Computed values

| crystal | system | theory | remark | ¹¹B nuclear quadrupole coupling eQV_zz/h [MHz] | asymmetry parameter η |
|---|---|---|---|---|---|
| h-boron nitride | nearest-neighbor V_N–B_N pair, at the measured lattice, charge 0, spin 1/2, about Cs symmetry, nucleus: B with 1 N at 1.49 Å and 1 B at 1.63 Å, 1.63 Å from the atom with the most spin | DFT-HSE06 | the sign means little, as η is near 1 | 3.50 | 0.99 |